Simulation summary

1. CaPd4Ga2 (space group P42/mnm): r²SCAN ε2^inter(3 eV) 9.0, ε2^inter(5 eV) 4.4
2. monoclinic La8Ag2Zn (space group C2/m, #12): r²SCAN ε2^inter(0.5 eV) 92, ε2^inter(0.75 eV) 62, ε2^inter(1 eV) 48, ε2^inter(1.25 eV) 40, ε2^inter(1.5 eV) 32, ε2^inter(2 eV) 21
3. hexagonal Sc3Rh3Ge2Si (space group P-62m, #189): r²SCAN ε2^inter(0.5 eV) 18, ε2^inter(0.75 eV) 14, ε2^inter(1 eV) 19, ε2^inter(1.25 eV) 24, ε2^inter(1.5 eV) 22, ε2^inter(2 eV) 12
4. Ti4Mo3Ga (space group Pmmm): r²SCAN ε2^inter(3 eV) 18, ε2^inter(5 eV) 12
5. tetragonal Ca2BN2 (space group I4/mmm, #139): r²SCAN ε2^inter(3 eV) 0.65, ε2^inter(5 eV) 2.0
6. tetragonal Zr4CuAg (space group P4/mmm, #123): r²SCAN ε2^inter(0.5 eV) 58, ε2^inter(0.75 eV) 53, ε2^inter(1 eV) 34, ε2^inter(1.25 eV) 31, ε2^inter(1.5 eV) 31, ε2^inter(2 eV) 23
7. Pt3Ga7 (space group Im-3m): r²SCAN ε2^inter(0.5 eV) 35, ε2^inter(0.75 eV) 31, ε2^inter(1 eV) 27, ε2^inter(1.25 eV) 30, ε2^inter(1.5 eV) 24, ε2^inter(2 eV) 22
8. Y2Ir9B6 (space group P6/mmm): r²SCAN ε2^inter(3 eV) 15, ε2^inter(5 eV) 11
9. tetragonal Cu2ZnAl (space group P4/mmm, #123): r²SCAN ε2^inter(3 eV) 17, ε2^inter(5 eV) 5.2
10. tetragonal Sr2Pt4GaSn3 (space group P-4m2, #115): r²SCAN ε2^inter(0.5 eV) 81, ε2^inter(0.75 eV) 50, ε2^inter(1 eV) 36, ε2^inter(1.25 eV) 25, ε2^inter(1.5 eV) 17, ε2^inter(2 eV) 14
11. tetragonal Sc2HfPd (space group P4/mmm, #123): r²SCAN ε2^inter(0.5 eV) 86, ε2^inter(0.75 eV) 46, ε2^inter(1 eV) 39, ε2^inter(1.25 eV) 39, ε2^inter(1.5 eV) 27, ε2^inter(2 eV) 13
12. rhombohedral BaCa2Pt7B2 (space group R-3m, #166): r²SCAN ε2^inter(3 eV) 9.7, ε2^inter(5 eV) 6.3
13. TaNb6Rh2 (space group C2/m): r²SCAN ε2^inter(3 eV) 17, ε2^inter(5 eV) 15
14. ErS2 (space group P4/nmm): r²SCAN ε2^inter(0.5 eV) 5.6, ε2^inter(0.75 eV) 1.5, ε2^inter(1 eV) 0.75, ε2^inter(1.25 eV) 0.71, ε2^inter(1.5 eV) 0.81, ε2^inter(2 eV) 0.90
15. LaMgIn2Al (space group I-4m2): r²SCAN ε2^inter(0.5 eV) 57, ε2^inter(0.75 eV) 33, ε2^inter(1 eV) 37, ε2^inter(1.25 eV) 28, ε2^inter(1.5 eV) 22, ε2^inter(2 eV) 27
16. rhombohedral Sn4Te3S (space group R-3m, #166): r2SCAN+rVV10 ε2^inter(0.5 eV) 12, ε2^inter(0.75 eV) 23, ε2^inter(1 eV) 35, ε2^inter(1.25 eV) 47, ε2^inter(1.5 eV) 61, ε2^inter(2 eV) 49
17. orthorhombic Zr4O (space group Cmce, #64): r²SCAN ε2^inter(0.5 eV) 48, ε2^inter(0.75 eV) 39, ε2^inter(1 eV) 36, ε2^inter(1.25 eV) 31, ε2^inter(1.5 eV) 27, ε2^inter(2 eV) 26
18. monoclinic MgCuAu3 (space group C2/c, #15): r²SCAN ε2^inter(3 eV) 7.1, ε2^inter(5 eV) 4.9
19. rhombohedral HgGaSbTe (space group R3m, #160): r2SCAN+rVV10 ε2^inter(3 eV) 11, ε2^inter(5 eV) 8.0
20. tetragonal In2Sn2Bi (space group I4/mmm, #139): r2SCAN+rVV10 ε2^inter(3 eV) 10, ε2^inter(5 eV) 1.9
21. rhombohedral Hf6O (space group R-3, #148): r²SCAN ε2^inter(3 eV) 18, ε2^inter(5 eV) 6.7
22. Ag4Te3S8 (space group R-3m): r²SCAN ε2^inter(0.5 eV) 0.70, ε2^inter(0.75 eV) 2.4, ε2^inter(1 eV) 4.4, ε2^inter(1.25 eV) 7.3, ε2^inter(1.5 eV) 7.3, ε2^inter(2 eV) 12
23. orthorhombic Pd5Pt6Bi (space group Immm, #71): r²SCAN ε2^inter(3 eV) 13, ε2^inter(5 eV) 5.3
24. orthorhombic YbPdSn2 (space group Cmcm, #63): r²SCAN ε2^inter(3 eV) 14, ε2^inter(5 eV) 7.5
25. Sc2PtSi (space group P21/m): r²SCAN ε2^inter(3 eV) 10, ε2^inter(5 eV) 9.5
26. orthorhombic CaNiSn (space group Pnma, #62): r²SCAN ε2^inter(3 eV) 7.9, ε2^inter(5 eV) 5.1
27. CuAg5 (space group P4/mmm): r²SCAN ε2^inter(0.5 eV) 17, ε2^inter(0.75 eV) 4.0, ε2^inter(1 eV) 1.6, ε2^inter(1.25 eV) 0.85, ε2^inter(1.5 eV) 0.51, ε2^inter(2 eV) 0.51
28. Al (space group I4/mmm): r²SCAN ε2^inter(3 eV) 3.9, ε2^inter(5 eV) 0.94
29. hexagonal Zr4AlC3 (space group P63/mmc, #194): r²SCAN ε2^inter(3 eV) 14, ε2^inter(5 eV) 8.6
30. monoclinic Ag8In2Al (space group C2/m, #12): r²SCAN ε2^inter(3 eV) 10, ε2^inter(5 eV) 3.3
31. tetragonal Ta4NbRu5 (space group P4/mmm, #123): r²SCAN ε2^inter(3 eV) 28, ε2^inter(5 eV) 16
32. Cu5Au4Zn2 (space group P2/m): r²SCAN ε2^inter(3 eV) 9.1, ε2^inter(5 eV) 5.0